First-principles data

formula	case	theory	remark	electron barrier height for polarization directed away from the interface [eV]	electron Schottky barrier height with polarization pointing toward the interface [eV]	hole barrier Φh at the interface with negative bound polarization charge [eV]	p-type Schottky barrier with polarisation pointing towards the interface [eV]
a shorted capacitor of tetragonal (P4mm) BaTiO3 (001) between Pt(001) electrodes	13 cation planes thick, ending in TiO2, fcc Pt strained to fit the film, abrupt single-domain model	RPBE on r²SCAN+rVV10 geometries	the same calculation in HSE06 missed its lab check; carriers spilled into the film in r2SCAN+rVV10, so barriers and fields reflect a pinned band edge, not the interface	0.19	-0.29	1.70	2.18
a shorted capacitor of wurtzite Al0.67Sc0.33N (0001) between Si-ended NiSi2(111) electrodes	8 cation planes thick, ordered alloy with zigzag chains of the rarer cation, fluorite-type NiSi2 strained to fit the film, abrupt single-domain model	HSE06 band edges on the r²SCAN+rVV10 line-up	this method missed its lab check	1.56	1.69	2.65	2.52
short-circuited thin-film capacitor of (001)-oriented P4mm BaTiO3 contacted by the SrO planes of two SrIrO3(001) electrodes	17 cation-containing layers, TiO2 facing the electrodes, cubic SrIrO3 perovskite strained into registry with the film, atomically abrupt, monodomain	TASK on r²SCAN+rVV10 geometries	the same calculation in HSE06 missed its lab check	1.35	0.65	1.26	1.96
short-circuited TiN(111)/Pca2_1-Hf0.5Zr0.5O2(001)/TiN(111) heterostructure with each electrode terminated by its Ti plane	thickness: 6 cation planes, alloy: ordered, electrodes: TiN (B1) strained to the film, model: abrupt single-domain, P reference: cubic fluorite	PBEsol with a finer k-mesh on r²SCAN+rVV10 geometries	the same calculation in HSE06 missed its lab check; the film is so thin that its interfaces distort its middle; the film became distorted at an interface	0.66	0.36	3.30	3.59
a shorted capacitor of wurtzite Al0.67Sc0.33N (0001) between Pt(111) electrodes	8 cation planes thick, ordered alloy with zigzag chains of the rarer cation, at +1% biaxial strain, fcc Pt strained to fit the film, abrupt single-domain model	RPBE on r²SCAN+rVV10 geometries	the same calculation in HSE06 missed its lab check	1.54	1.72	1.20	1.02
short-circuited thin-film capacitor of (001)-oriented P4mm PbZr0.5Ti0.5O3 contacted by the IrO2 planes of two SrIrO3(001) electrodes	17 cation planes thick, ending in PbO, ordered alloy, cubic perovskite SrIrO3 strained to fit the film, abrupt single-domain model	RPBE on r²SCAN+rVV10 geometries	the same calculation in HSE06 missed its lab check; sensitive to spin	1.69	0.54	0.81	1.96
BaTiO3(001) thin-film capacitor (polar tetragonal P4mm phase) with TiN(001) electrodes at zero bias (short circuit)	16 cation planes thick, ending in TiO2 below and BaO above, rock-salt TiN strained to fit the film, abrupt single-domain model, polarized toward the top interface	LDA on r²SCAN+rVV10 geometries	the same calculation in HSE06 missed its lab check; the electrode is strained by up to 6.1%; carriers spilled into the film in r2SCAN+rVV10, so barriers and fields reflect a pinned band edge, not the interface	-0.06	-0.24	1.83	2.01
a shorted capacitor of wurtzite Al0.67Sc0.33N (0001) on Pt(111) and under Ti-ended TiN(111)	8 cation planes thick, ordered alloy with zigzag chains of the rarer cation, fcc Pt and rock-salt TiN strained to fit the film, abrupt single-domain model, polarized toward the top interface	TASK on r²SCAN+rVV10 geometries	the same calculation in HSE06 missed its lab check; the top electrode is strained by up to 5.6%	2.37	2.12	1.57	1.82
short-circuited thin-film capacitor of (001)-oriented P4mm PbTiO3 contacted by the RuO2 planes of two SrRuO3(001) electrodes	17 cation layers, PbO-terminated, -2% biaxial strain, cubic perovskite SrRuO3 strained to match the film, abrupt interfaces, single domain	HSE06 band edges on the r²SCAN+rVV10 line-up	this method missed its lab check; sensitive to spin; carriers spilled into the film in r2SCAN+rVV10, so barriers and fields reflect a pinned band edge, not the interface	2.06	0.21	0.91	2.75
T-phase (P4mm) BaTiO3 (001) layer between two grounded Ag (001) contacts	thickness 16 cation planes, terminated by TiO2 at the lower and BaO at the upper interface, face-centered cubic silver strained to match the film, abrupt junctions, single domain, P spontaneously reversed to point to the top electrode	PBEsol on r²SCAN+rVV10 geometries	the same calculation in HSE06 missed its lab check; carriers spilled into the film in r2SCAN+rVV10, so barriers and fields reflect a pinned band edge, not the interface	-0.13	-0.10	1.95	1.92
shorted MIM structure with nickel-terminated NiAl(001) plates and a (001)-oriented P4mm PbTiO3 insulator	17 cation layers, TiO2-terminated, CsCl-type NiAl strained to match the film, abrupt interfaces, single domain	PBEsol with a finer k-mesh on r²SCAN+rVV10 geometries	the same calculation in HSE06 missed its lab check; carriers spilled into the film in r2SCAN+rVV10, so barriers and fields reflect a pinned band edge, not the interface	0.61	-0.37	1.03	2.01
a shorted capacitor of polar (Pca21) Hf0.5Zr0.5O2 (001) on Ti-ended TiN(111) and under W(110)	8 cation planes thick, ordered alloy, rock-salt TiN and bcc W strained to fit the film, abrupt single-domain model, polarization counted from cubic fluorite, polarized away from the top interface	spin-polarized r²SCAN+rVV10 on geometries relaxed without spin	the same calculation in HSE06 missed its lab check; the film became distorted at an interface	1.27	0.49	3.30	4.08